Calculations on Ag incorporated on the Si sublattice where Si-terminated CoSi₂(111) meets Ta-terminated WC-type TaN(0001) in a coincidence lattice (solute occupying the most open Si site, one per 0.86 nm², surface cells matched 7:12, rotated by 10.9°, TaN strained -2.2% and -2.2%) with DFT-r2SCAN (remark: not checked against measurements; an idealized interface, with no sites tried inside the TaN) yield an impurity segregation energy with respect to a substitutional lattice site in bulk CoSi₂ (negative if bound) of 0.48 eV.